Calculated properties

| Crystal | Space group | System | Functional | Lowest ω$_{opt}$(Γ) (< 0 if imaginary) [cm^-1] |
|---|---|---|---|---|
| GeSb$_2$Te$_4$ (GST-124) | R3m, rhombohedral | -2% equibiaxial strain in (0001) | r2SCAN+rVV10 | 36.17 |
| Sr2Cd4AlInSi2 | C2 | at 1.5 GPa | PET-OMAD-S (machine-learned potential) | 51.15 |